Computed values

At the HSE06//r²SCAN+rVV10 level, the reaction OH(surface) + 1/2 Br2(g) → Br(surface) + 1/2 O2(g) + 1/2 H2(g) on hydroxylated monoclinic HfO2(-111) with terminal and bridging OH coverages of 2.3 and 2.3 per nm², in which 4.6 OH per nm² have been replaced by Br (1.31 nm² slab cell) (remark: not checked against measurements) shows a ΔEr averaged over coverage from 0 to this value of 1.82 eV.
According to one-shot HSE06 on r²SCAN+rVV10 orbitals and geometries, an unsupported 4-cation-layer (100) slab cleaved from ferroelectric o-ZrO2 (Pca21) (unpassivated film, lattice optimized in the film plane, pre-relaxation areas, c is the polar axis) (remark: this method missed its lab check; the k-mesh can miss a band edge) has an ionisation energy from the bulk band edge (face with the higher vacuum level) of 9.02 eV and a bulk-based ionization potential (IP) of the surface with lower E_vac of 8.63 eV.
According to DFT (r2SCAN), an O atom (bonded to 1 In and 3 Zn; to 1 In and 4 Zn without the defect; 3.73 Å from the defect) at an O vacancy (charge +2; the missing O was bonded to 2 In and 1 Ga; nearest metals In at 2.2 Å, Ga at 2.7 Å, Zn at 2.7 Å, In at 2.7 Å and Zn at 3.0 Å) in amorphous indium gallium zinc oxide with an atomic ratio of In:Ga:Zn = 2:1:1 (remark: not checked against measurements; a learned potential made the glass; without the cell's charged background, about 0.2 eV higher per unit of positive charge; with the core hole its sign may differ) has an O 1s binding energy shift without final-state effects, relative to the O average in the defect-free film of -0.30 eV and an initial-state O 1s core-level shift (CLS) from the same atom's binding energy in the pristine structure of -0.19 eV.
At the r²SCAN ΔSCF on r²SCAN+rVV10 geometries level, bare Si(111), with adatoms and rest atoms (2×2) (remark: the real surface's full reconstruction is left out) shows a Si 2p3/2 binding energy (interior line, about 4 Å deep, referenced to the vacuum level, calibrated to one measured line) of 104.08 eV.
At the DFT (r2SCAN) level, a Ga atom (bonded to 5 O; 2.50 Å from the defect) at interstitial H (charge +1; as a hydroxyl; nearest metals Zn at 2.4 Å, Ga at 2.5 Å, Zn at 2.7 Å, Zn at 2.7 Å and Zn at 2.7 Å) in amorphous indium gallium zinc oxide with an atomic ratio of In:Ga:Zn = 1:1:4 (remark: not checked against measurements; a learned potential made the glass; includes a lasting rearrangement of the glass; without the cell's charged background, about 0.2 eV higher per unit of positive charge; with the core hole its sign may differ) shows a Ga 1s binding energy shift without final-state effects, relative to the Ga average in the defect-free film of 0.15 eV and an initial-state Ga 1s core-level shift (CLS) from the same atom's binding energy in the pristine structure of 0.02 eV.
According to DFT (LDA), Ca-substituted m-phase ZrO2 (P21/c) with a Ca cation fraction of 6.25% and a compensating O-vacancy fraction of 3.12% (zero stress, one Zr30Ca2O62 special quasirandom structure (SQS)) (remark: not checked against measurements) has a shortest cell edge in the pseudocubic setting of 5.119 Å, an intermediate pseudocubic lattice parameter of 5.155 Å and a longest pseudocubic lattice parameter of 5.276 Å.
According to B2GP-PLYP-D3(BJ)//ωB97X-D3(BJ), the gas-phase dissociation 4-FC6H4NH2 → C6H5FN (SMILES [NH]c1ccc(F)cc1) + H (parent molecule: 4-fluoroaniline) (remark: not checked against measurements; spin-contaminated) has a D_0 of 3.94 eV.
At the r²SCAN on HSE06 geometries level, Ge on Si's site in α-quartz SiO2 (P3221) (charge -1, spin 1/2, about C1 symmetry, nucleus: Si with 4 O at 1.58 to 1.63 Å, 3.22 Å from the atom with the most spin) (remark: a lower, rearranged state exists; the isotropic part lacks core polarization) shows an A_iso(²⁹Si) of -27.3 MHz and a silicon-29 dipolar hyperfine coupling constant (A∥ − A_iso)/2 of -1.21 MHz.
According to HSE06 ΔSCF on r²SCAN geometries, an In_i center in cubic indium monophosphide (#216) (charge +3, atom: P with 5 In at 2.58 to 2.71 Å, 2.6 Å from the defect) (remark: such values missed their lab check, which had only other elements; one k-point can split like atoms by about 0.3 eV) has a P 2p core-level shift (CLS) referenced to the ideal bulk crystal of 1.05 eV.
According to DFT (r2SCAN), a Zn atom (bonded to 4 O; 3.63 Å from the defect) at an O vacancy (charge +2; the missing O was bonded to 2 In and 2 Zn; nearest metals Zn at 2.3 Å, In at 2.5 Å, In at 2.7 Å, Zn at 3.1 Å and Zn at 3.2 Å) in amorphous In-Zn-O with In:Zn = 1:1 (remark: such values missed their lab check; a learned potential made the glass) has a ⁶⁷Zn C_Q of -21.2 MHz and a quadrupole asymmetry parameter η of 0.84.
At the DFT-PBEsol level, wurtzite Al0.67Sc0.33N with Ga on 16.7% of the cation sites ((0001) film at +1% biaxial strain, one quasi-random Al24Sc16Ga8N48 cell, single domain) (remark: not checked against measurements) shows an elastic tensor component C11 of 283 GPa, an elastic tensor component C12 of 141 GPa, an elastic tensor component C13 of 126 GPa, an elastic tensor component C33 of 173 GPa and an elastic tensor component C44 of 97 GPa.
At the optB88-vdW//rev-vdW-DF2 level, the reaction 3 MoO2Cl2(g) + SiCl4(g) + 11 H2(g) → Mo3Si(s) + 10 HCl(g) + 6 H2O(g) (remark: this method missed its lab check, putting depositions too far uphill) shows an electronic energy of reaction of 4.59 eV, a Gibbs free energy of reaction at 200 °C and 1 bar partial pressure of each gas of 4.47 eV, a Gibbs free energy of reaction at 300 °C and 1 bar partial pressure of each gas of 4.21 eV and a Gibbs free energy of reaction at 400 °C and 1 bar partial pressure of each gas of 3.97 eV.
At the r²SCAN+rVV10 level, Y,Ti-codoped m-ZrO2 (P21/c), 12.5% Y and 6.25% Ti per cation site, compensating V_O on 3.12% of O sites (zero stress, one Zr26Y4Ti2O62 special quasirandom structure (SQS)) (remark: not checked against measurements) shows a bulk modulus (Voigt–Reuss–Hill average) of 150 GPa and an arithmetic mean of the Voigt and Reuss shear moduli of 83 GPa.
According to ωB97M-V//ωB97X-D3(BJ), the gas-phase dissociative ionization e⁻ + As(tBu)Cl2 → AsCl2 + tBu⁺ + 2 e⁻ (remark: not checked against measurements) has a 0 K thermochemical threshold energy of 9.09 eV.
According to r²SCAN with half a core hole, an O atom (neighbours Ga at 1.89 Å (which has 5 O), Ga at 1.90 Å (4 O), Ga at 1.93 Å (4 O); 3.84 Å from the defect) at an O vacancy (charge +2; the missing O was bonded to 3 Ga; nearest metals Ga at 1.7 Å, Ga at 2.0 Å, Ga at 2.0 Å, Ga at 3.0 Å and Ga at 3.5 Å) in Ga2O3 in the amorphous phase (1 eV smearing, energy calibration from the experimental ZnO peak position) (remark: such values missed their lab check; a learned potential made the glass; includes a lasting rearrangement of the glass) has an onset energy of the oxygen K-edge NEXAFS spectrum at the 0.25 Mb level of 533.03 eV, a centroid energy of the O K-edge absorption spectrum between 528 and 548 eV of 539.12 eV, an E_peak (O K-edge XAS, peak 1 of 3) of 535.5 eV, an E_peak (O K-edge XAS, 2nd of 3 peaks) of 537.5 eV and a photon energy at the 3rd of 3 O K-edge absorption maxima of 539.4 eV.
According to DFT (r2SCAN), Ru vacancy in RuAl (Pm-3m) has a relaxation volume in a 216-site supercell of -1.9 Å3 and a distance from the vacancy to the nearest Al atom of 2.59 Å.